Formula  System  Theory  Remark  Result
elementary step CH3CH2OH* → CH2CH2OH* + H* on F-covered Mo(110) with 10.7 preadsorbed F atoms per nm²  1.12 nm² cell  RPBE//rev-vdW-DF2  the layer has a lower arrangement that the search missed; the layer rearranges into a higher form than its reference, and a lower one may exist  activation barrier from the adsorbed reactant 1.33 eV; reverse activation barrier from the separately adsorbed products 1.12 eV; energy of the transition state less that on the clean surface, both relative to the gas 0.09 eV
gas-phase dissociative ionization e⁻ + Si(OH)(OtBu)2 → Si(OH)(OtBu)⁺ + OtBu + 2 e⁻  -  B2GP-PLYP-D3(BJ)//ωB97X-D3(BJ)  not checked against measurements  thermochemical threshold energy at 0 K 11.31 eV
beta-silicon nitride  vacant N lattice site, 2c (on the threefold axis) N site, charge +1, no free-carrier scattering, 1e20 defects/cm³, averaged over directions  HSE06 (partly with r2SCAN force constants) + T-matrix and Boltzmann transport  the same calculation in r2SCAN missed its lab check on dopants that give free carriers; the defect's scattering is probably a little low; this method makes the pure crystal's conductivity far too high; a defect's relative effect may be much too large; a lower structure may have been missed; this charge state may not be the stable one  reduction of the lattice thermal conductivity at 300 K 49 %
BCl3 adsorbed on amorphous SiO2 with 4.1 Si-CH3 per nm²  coverage 0.69 per nm², intact  r2SCAN+rVV10  not checked against measurements; one small patch, and a learned potential made the glass; at best metastable, as a reacted form is lower in r2SCAN+rVV10  adsorption energy (negative if bound) -0.43 eV
gaseous RuOBr4  name: tetrabromooxoruthenium  ωB97M-V//ωB97X-D3(BJ)  not checked against measurements; unsure, as CCSD(T) disagrees  vertical electron affinity 3.95 eV; anion vertical detachment energy 4.91 eV
the reaction (CH3)3CNH2* → (CH3)3CNH* + H* on Si-terminated Mo3Si(110)  -  r2SCAN+rVV10//rev-vdW-DF2  not checked against measurements  reaction energy (each species adsorbed separately) 0.08 eV
one Mo atom on free-standing pristine monolayer GaSe  -  RPBE on r2SCAN+rVV10 geometries  not checked against measurements; the top is a crossing of two electronic states; assumes that the spin changes freely  barrier to pass through the sheet from its deepest site 2.74 eV
the reaction CHCHCH* → C2H2* + CH* on Si-terminated CoSi2(111)  -  rev-vdW-DF2  -  C-C distance in the transition state (breaking bond) 2.37 Å; magnitude of the transition state's imaginary frequency (rigid slab) 223 cm-1; net Bader charge on the adsorbate in the transition state -2.36 e; zero-point correction to the forward barrier -0.07 eV
gaseous Zr(NMe2)⁻  triplet, anion of: (dimethylamido)zirconium  B2GP-PLYP-D3(BJ)//ωB97X-D3(BJ)  the singlet is spin-contaminated, so the true gap is probably about twice this; spin-contaminated  electronic energy of the singlet relative to the triplet 0.25 eV
second intermediate in the aqueous cleavage of the Si-N bond of Si(OSi(OH)3)(OH)2-NHSiH3 (a cluster model of nitride with silica on it) by OH⁻  3 further explicit waters, etchant at 1 mol/L, associative path; at this point: adduct  B3LYP-D4/C-PCM  -  Si-N distance (bond to the leaving group) 2.112 Å
rutile TiO2/SnO2 (001) superlattice  1 and 1 cation planes in turn, stress-free, space group Cmm2, the ideal rutile cell's axes a ≤ b, single domain at 0 K and fixed strain  DFT-LDA  the same calculation in r2SCAN+rVV10 missed its lab check; seems to include a switch that may be irreversible; the cell is polar, so this may be a frozen ferroelectric's response; undoped rutile TiO2 comes out much too soft  permittivity between fields of ±1 MV/cm (normal to the layers) 251; polarization induced by 1 MV/cm (normal to the layers, in the stiffer sense) 5.46 μC/cm²; energy density stored at 1 MV/cm (normal to the layers, in the stiffer sense) 2.47 J/cm³; polarization induced by 1 MV/cm (normal to the layers, in the softer sense) 38.77 μC/cm²; energy density stored at 1 MV/cm (normal to the layers, in the softer sense) 2.54 J/cm³
amorphous Al2O3 with 7.2 OH/nm²  reaction O-[C4H12NSi]* + MoCp2H2 → O-MoH(C5H5)2* + [C4H12NSi]H (MoCp2H2 = bis(cyclopentadienyl)dihydridomolybdenum) at a full inhibitor layer of bis(dimethylamino)dimethylsilane (bound by SiMe2(NMe2)2 + H* → SiC4H12N* + C2H7N; 1.8 per nm²), 1.11 nm² cell  r2SCAN+rVV10  not checked against measurements; one patch of a glass that a learned potential made; the separated products may be too high; the slab has a lower form  reaction energy (from the separated reactants to the separated products) 2.07 eV